1. orthorhombic NiNbSi [Pnma, orthorhombic], (0 0 1) facet, thickness t = 7.0 Å: r²SCAN electron work function 4.18 eV
2. Heusler AlCo2Nb, neutral cobalt on the niobium site (CoNb), cell size N_atoms = 32: HSE06 (remark: doubtful: the average over energy may be far from the value at the Fermi level itself, and can even change the other way) spin polarisation in the vicinity of the Fermi level 31.07 %
3. monoclinic W6Ta5Hf [C2/m, monoclinic], neutral tantalum vacancy defect (VTa) (site 1 of 3), cell size N_atoms = 24: r²SCAN DOS within ~0.4 eV of EF 0.918 states/eV per atom
4. monoclinic CoLaC2 [Cc, monoclinic], (0 1 0) facet, thickness t = 13.5 Å: r²SCAN mean NN distance 1.826 Å, distance between the top and bottom atomic planes of the slab 11.96 Å, shortest interatomic distance d_min 1.339 Å